Relaxed structures from a DFT study of SiFI3 adsorbed on Si/Ti-terminated C54-TiSi2(131) (axes a < b < c)

They can include metastable forms and reference structures, such as a clean host or a free molecule. Learned potentials proposed many of the starting structures, and made any amorphous part.

A slab (FI3Si49Ti24), relaxed in rev-vdW-DF2 with the first 36 atoms held:
77
Lattice="11.2998 0 0 -0.3276 9.7828 0 0 0 25" pbc="T T F"
Ti 2.534 0.134 6.02
Si -0.004 1.211 6
Si 8.731 2.317 6.04
Ti 6.192 3.394 6.02
Si 3.653 4.472 6
Si 1.088 5.578 6.04
Ti 9.849 6.655 6.02
Si 7.311 7.733 6
Si 4.746 8.839 6.04
Si 6.667 0.95 6.575
Si 4.103 2.057 6.615
Ti 1.564 3.134 6.596
Si 10.325 4.211 6.575
Si 7.76 5.317 6.615
Ti 5.221 6.395 6.596
Si 2.682 7.472 6.575
Si 0.117 8.578 6.615
Ti 8.879 9.656 6.596
Si 4.083 0.167 8.302
Si 1.518 1.274 8.342
Ti 10.279 2.351 8.322
Si 7.74 3.428 8.302
Si 5.175 4.535 8.342
Ti 2.636 5.612 8.322
Si 0.098 6.689 8.302
Si 8.832 7.796 8.342
Ti 6.294 8.873 8.322
Si 8.189 1.013 8.918
Ti 5.651 2.09 8.898
Si 3.112 3.168 8.878
Si 0.547 4.274 8.918
Ti 9.308 5.351 8.898
Si 6.769 6.428 8.878
Si 4.204 7.535 8.918
Ti 1.666 8.612 8.898
Si 10.427 9.69 8.878
Si 0.526 2.393 10.613
Si 4.18 5.644 10.642
Si 7.827 8.914 10.628
Si 5.601 0.25 10.679
Ti 3.044 1.306 10.663
Si 9.239 3.51 10.677
Ti 6.72 4.588 10.657
Si 1.611 6.776 10.678
Ti 10.359 7.86 10.659
Ti 9.74 1.047 11.163
Si 7.229 2.139 11.198
Si 4.652 3.216 11.203
Si 10.845 5.404 11.169
Ti 5.745 7.566 11.203
Si 3.235 8.645 11.197
Si 0.947 0.006 11.261
Ti 2.081 4.302 11.297
Si 8.262 6.527 11.298
Ti 7.122 0.279 12.894
Si 4.663 1.291 12.916
Ti 10.768 3.49 12.869
Si 8.345 4.541 12.877
Si 5.719 5.736 12.948
Si 0.642 7.865 12.865
Si 9.281 9.037 12.948
Si 1.945 2.399 12.99
Ti 3.149 6.772 12.952
Si 3.757 4.153 13.283
Si 0.89 5.454 13.372
Si 8.799 2.023 13.522
Ti 9.822 6.575 13.527
Si 7.259 7.6 13.506
Si 4.75 8.655 13.487
Ti 2.207 9.75 13.495
Si 11.236 1.021 13.559
Ti 6.21 3.268 13.584
Si 1.388 8.557 15.671
I 2.729 6.14 15.781
I 6.209 3.58 16.182
I 10.307 7.437 16.157
F 1.672 9.006 17.204

A slab (FI3Si49Ti24), relaxed in rev-vdW-DF2 with the first 36 atoms held:
77
Lattice="11.2998 0 0 -0.3276 9.7828 0 0 0 25" pbc="T T F"
Ti 2.534 0.134 6.02
Si -0.004 1.211 6
Si 8.731 2.317 6.04
Ti 6.192 3.394 6.02
Si 3.653 4.472 6
Si 1.088 5.578 6.04
Ti 9.849 6.655 6.02
Si 7.311 7.733 6
Si 4.746 8.839 6.04
Si 6.667 0.95 6.575
Si 4.103 2.057 6.615
Ti 1.564 3.134 6.596
Si 10.325 4.211 6.575
Si 7.76 5.317 6.615
Ti 5.221 6.395 6.596
Si 2.682 7.472 6.575
Si 0.117 8.578 6.615
Ti 8.879 9.656 6.596
Si 4.083 0.167 8.302
Si 1.518 1.274 8.342
Ti 10.279 2.351 8.322
Si 7.74 3.428 8.302
Si 5.175 4.535 8.342
Ti 2.636 5.612 8.322
Si 0.098 6.689 8.302
Si 8.832 7.796 8.342
Ti 6.294 8.873 8.322
Si 8.189 1.013 8.918
Ti 5.651 2.09 8.898
Si 3.112 3.168 8.878
Si 0.547 4.274 8.918
Ti 9.308 5.351 8.898
Si 6.769 6.428 8.878
Si 4.204 7.535 8.918
Ti 1.666 8.612 8.898
Si 10.427 9.69 8.878
Ti 6.702 4.589 10.641
Si 4.183 5.649 10.622
Si 7.832 8.906 10.629
Si 5.587 0.26 10.691
Ti 3.047 1.333 10.672
Si 0.515 2.389 10.671
Si 9.286 3.508 10.679
Si 1.616 6.776 10.686
Ti 10.367 7.839 10.678
Ti 9.722 1.024 11.196
Si 7.237 2.148 11.185
Ti 2.113 4.298 11.165
Si 10.889 5.386 11.212
Si 8.269 6.519 11.248
Ti 5.753 7.557 11.175
Si 3.237 8.674 11.201
Si 4.611 3.26 11.275
Si 0.625 9.773 11.309
Si 8.258 4.559 12.796
Ti 7.124 0.261 12.879
Si 4.668 1.266 12.89
Si 5.649 5.726 12.95
Ti 3.172 6.8 12.883
Si 0.688 7.795 12.908
Si 1.98 2.503 12.976
Ti 10.752 3.599 13.042
Si 9.295 8.967 12.989
Si 11.216 1.056 13.428
Si 8.675 2.131 13.494
Ti 6.204 3.259 13.472
Si 3.641 4.306 13.508
Si 1.226 5.337 13.472
Ti 9.858 6.479 13.509
Si 7.261 7.57 13.459
Si 4.788 8.599 13.513
Ti 2.52 0.023 13.597
I 9.865 4.785 15.743
Si 7.034 4.178 15.772
I 2.55 0.161 16.195
I 6.248 6.267 16.916
F 7.215 3.152 17.015

A slab (FI3Si49Ti24), relaxed in rev-vdW-DF2 with the first 36 atoms held:
77
Lattice="11.2998 0 0 -0.3276 9.7828 0 0 0 25" pbc="T T F"
Ti 2.534 0.134 6.02
Si -0.004 1.211 6
Si 8.731 2.317 6.04
Ti 6.192 3.394 6.02
Si 3.653 4.472 6
Si 1.088 5.578 6.04
Ti 9.849 6.655 6.02
Si 7.311 7.733 6
Si 4.746 8.839 6.04
Si 6.667 0.95 6.575
Si 4.103 2.057 6.615
Ti 1.564 3.134 6.596
Si 10.325 4.211 6.575
Si 7.76 5.317 6.615
Ti 5.221 6.395 6.596
Si 2.682 7.472 6.575
Si 0.117 8.578 6.615
Ti 8.879 9.656 6.596
Si 4.083 0.167 8.302
Si 1.518 1.274 8.342
Ti 10.279 2.351 8.322
Si 7.74 3.428 8.302
Si 5.175 4.535 8.342
Ti 2.636 5.612 8.322
Si 0.098 6.689 8.302
Si 8.832 7.796 8.342
Ti 6.294 8.873 8.322
Si 8.189 1.013 8.918
Ti 5.651 2.09 8.898
Si 3.112 3.168 8.878
Si 0.547 4.274 8.918
Ti 9.308 5.351 8.898
Si 6.769 6.428 8.878
Si 4.204 7.535 8.918
Ti 1.666 8.612 8.898
Si 10.427 9.69 8.878
Ti 6.7 4.569 10.641
Si 4.197 5.663 10.612
Si 7.829 8.911 10.633
Si 5.586 0.258 10.682
Ti 3.037 1.345 10.661
Si 0.507 2.395 10.661
Si 9.275 3.5 10.675
Si 1.599 6.766 10.68
Ti 10.37 7.841 10.675
Ti 2.118 4.307 11.121
Ti 9.719 1.032 11.222
Si 7.214 2.122 11.2
Si 10.879 5.382 11.204
Si 8.28 6.505 11.21
Si 3.196 8.674 11.169
Si 0.94 0.001 11.308
Si 4.611 3.268 11.251
Ti 5.745 7.572 11.307
Si 8.257 4.559 12.796
Ti 7.124 0.239 12.94
Si 4.617 1.353 12.869
Ti 3.151 6.769 12.86
Si 0.691 7.809 12.906
Si 1.965 2.554 12.958
Ti 10.745 3.605 13.033
Si 5.628 5.681 13.003
Si 9.349 8.975 12.983
Si 7.422 7.43 13.352
Si 4.54 8.737 13.379
Ti 2.491 0.075 13.533
Si 11.248 1.079 13.464
Si 8.673 2.15 13.476
Ti 6.171 3.24 13.489
Si 3.632 4.288 13.532
Si 1.257 5.276 13.454
Ti 9.879 6.466 13.519
Si 5.347 2.099 15.682
I 9.968 4.887 15.75
I 6.357 9.481 15.814
I 2.951 0.976 16.154
F 5.579 2.579 17.215

A slab (FI3Si49Ti24), relaxed in rev-vdW-DF2 with the first 36 atoms held:
77
Lattice="11.2998 0 0 -0.3276 9.7828 0 0 0 25" pbc="T T F"
Ti 2.534 0.134 6.02
Si -0.004 1.211 6
Si 8.731 2.317 6.04
Ti 6.192 3.394 6.02
Si 3.653 4.472 6
Si 1.088 5.578 6.04
Ti 9.849 6.655 6.02
Si 7.311 7.733 6
Si 4.746 8.839 6.04
Si 6.667 0.95 6.575
Si 4.103 2.057 6.615
Ti 1.564 3.134 6.596
Si 10.325 4.211 6.575
Si 7.76 5.317 6.615
Ti 5.221 6.395 6.596
Si 2.682 7.472 6.575
Si 0.117 8.578 6.615
Ti 8.879 9.656 6.596
Si 4.083 0.167 8.302
Si 1.518 1.274 8.342
Ti 10.279 2.351 8.322
Si 7.74 3.428 8.302
Si 5.175 4.535 8.342
Ti 2.636 5.612 8.322
Si 0.098 6.689 8.302
Si 8.832 7.796 8.342
Ti 6.294 8.873 8.322
Si 8.189 1.013 8.918
Ti 5.651 2.09 8.898
Si 3.112 3.168 8.878
Si 0.547 4.274 8.918
Ti 9.308 5.351 8.898
Si 6.769 6.428 8.878
Si 4.204 7.535 8.918
Ti 1.666 8.612 8.898
Si 10.427 9.69 8.878
Si 0.514 2.398 10.636
Ti 6.707 4.592 10.649
Si 7.842 8.923 10.634
Si 5.604 0.249 10.682
Ti 3.069 1.303 10.653
Si 9.231 3.501 10.685
Si 4.168 5.64 10.651
Si 1.609 6.761 10.697
Ti 10.354 7.855 10.659
Si 10.816 5.376 11.142
Ti 5.753 7.555 11.117
Si 0.959 0.013 11.243
Ti 9.736 1.049 11.239
Si 7.213 2.155 11.184
Si 3.221 8.639 11.193
Si 4.612 3.254 11.293
Ti 2.084 4.277 11.26
Si 8.265 6.526 11.274
Ti 7.16 0.308 12.89
Si 4.679 1.297 12.915
Si 2.03 2.378 12.921
Si 8.335 4.564 12.858
Si 0.562 7.955 12.861
Ti 10.829 3.536 12.963
Si 5.69 5.764 12.959
Ti 3.139 6.857 12.995
Si 9.306 9.002 12.99
Si 0.98 5.58 13.244
Si 3.689 4.306 13.448
Si 7.223 7.607 13.396
Si 4.876 8.64 13.391
Si -0.003 1.019 13.504
Si 8.706 2.175 13.535
Ti 6.203 3.288 13.463
Ti 2.249 9.717 13.539
Ti 9.823 6.57 13.599
I 2.519 7.79 15.705
I 0.53 3.797 15.802
Si -0.061 6.437 15.833
I 8.427 5.895 16.067
F -0.015 6.765 17.419

A slab (FI3Si49Ti24), relaxed in rev-vdW-DF2 with the first 36 atoms held:
77
Lattice="11.2998 0 0 -0.3276 9.7828 0 0 0 25" pbc="T T F"
Ti 2.534 0.134 6.02
Si -0.004 1.211 6
Si 8.731 2.317 6.04
Ti 6.192 3.394 6.02
Si 3.653 4.472 6
Si 1.088 5.578 6.04
Ti 9.849 6.655 6.02
Si 7.311 7.733 6
Si 4.746 8.839 6.04
Si 6.667 0.95 6.575
Si 4.103 2.057 6.615
Ti 1.564 3.134 6.596
Si 10.325 4.211 6.575
Si 7.76 5.317 6.615
Ti 5.221 6.395 6.596
Si 2.682 7.472 6.575
Si 0.117 8.578 6.615
Ti 8.879 9.656 6.596
Si 4.083 0.167 8.302
Si 1.518 1.274 8.342
Ti 10.279 2.351 8.322
Si 7.74 3.428 8.302
Si 5.175 4.535 8.342
Ti 2.636 5.612 8.322
Si 0.098 6.689 8.302
Si 8.832 7.796 8.342
Ti 6.294 8.873 8.322
Si 8.189 1.013 8.918
Ti 5.651 2.09 8.898
Si 3.112 3.168 8.878
Si 0.547 4.274 8.918
Ti 9.308 5.351 8.898
Si 6.769 6.428 8.878
Si 4.204 7.535 8.918
Ti 1.666 8.612 8.898
Si 10.427 9.69 8.878
Ti 3.069 1.313 10.636
Si 0.513 2.394 10.63
Si 4.17 5.646 10.624
Ti 10.369 7.834 10.636
Si 7.826 8.912 10.61
Si 5.603 0.256 10.681
Si 9.236 3.518 10.7
Ti 6.706 4.595 10.685
Si 1.612 6.762 10.685
Ti 9.721 1.049 11.224
Si 7.218 2.147 11.181
Ti 2.085 4.292 11.238
Si 10.846 5.381 11.175
Ti 5.74 7.561 11.192
Si 3.246 8.662 11.191
Si 0.647 9.771 11.216
Si 4.599 3.264 11.294
Si 8.271 6.529 11.269
Ti 7.133 0.271 12.892
Si 4.686 1.268 12.876
Si 2.071 2.413 12.89
Ti 3.158 6.809 12.888
Si 0.666 7.91 12.87
Si 9.256 8.936 12.854
Ti 10.812 3.56 12.986
Si 8.324 4.608 12.953
Si 5.632 5.737 12.964
Si 11.252 0.97 13.377
Ti 6.191 3.277 13.449
Si 1.067 5.515 13.362
Ti 2.544 0.023 13.548
Si 8.646 2.184 13.479
Si 3.653 4.324 13.511
Si 7.209 7.574 13.485
Si 4.762 8.623 13.525
Ti 9.874 6.596 13.554
F 1.99 0.214 15.565
I 0.334 3.475 15.735
Si 0.302 0.621 15.884
I 10.345 7.528 16.068
I 0.427 0.666 18.418
